DFT results

At the HSE06 level, Sr₂LaBiO₆ in P2₁/c shows a calculated bandgap of 3.5 eV.